AMSET without the carriers' screening of phonons (r²SCAN's bands fitted to HSE06's, with spin-orbit coupling) run on monoclinic Bi3ScSe6 [P2_1/m, #11] finished: μn at 300 K from AMSET = 30 cm²/Vs, peak n-type thermoelectric power factor S²σ at 300 K from AMSET = 4.6 μW/(cm K²), AMSET-predicted Seebeck coefficient α at 300 K for 10¹⁹ cm⁻³ electron doping = -251 μV K⁻¹, maximum n-type thermoelectric figure of merit at 300 K for an assumed κL = 0.12, AMSET electron mobility along the second-best axis at 300 K = 17 cm²/Vs, inverse electron lifetime due to polar phonons in the impurity-free crystal at 300 K = 101.7 per ps